| Crystal | Space group | Functional | Result |
|---|---|---|---|
| rubidium scandium fluoride (RbSc2F7) | Cmmm | HSE06 | calculated direct band gap 8.32 eV; calculated electronic band gap E_g with SOC included 8.28 eV |
| diamond-cubic germanium | - | HSE06 | calculated direct band gap 0.77 eV |